ReMnB4 (P-6m2)
functional: r²SCAN
G: 267 GPa
tensile modulus: 609 GPa

Fe8Si (R-3, No. 148), (11-26)-oriented surface
functional: r²SCAN
surface energy σ: 2.6 J m-2